First-principles data

r2SCAN+rVV10 gives ordered Zr0.2Ti0.8Se2 [P-3m1, No. 164] (at 2 GPa) a near-Fermi-level density of states (DOS, window half-width ≈ 0.4 eV) of 0.295 states/eV per atom.
r2SCAN meta-GGA gives MgAl2Se4 [Aem2] a hole effective mass (harmonic mean over directions) of 1.219 m0 and a relative energy vs. I-4 ordering of 19.90 meV atom⁻¹.